* a-InGaZnO4 obtained at a quenching rate of 3 K ps⁻¹, O atom (bonded to 1 In, 1 Ga and 1 Zn; 2.83 Å from the defect) at an O vacancy (charge +2; the missing O was bonded to 3 In; nearest metals In at 2.2 Å, In at 2.3 Å, In at 2.4 Å, Zn at 2.8 Å and Ga at 3.4 Å): HSE06 on r2SCAN geometries (remark: such values missed their lab check; a learned potential made the glass; includes a lasting rearrangement of the glass) ¹⁷O quadrupole coupling C_Q (eQV_zz/h) 6.27 MHz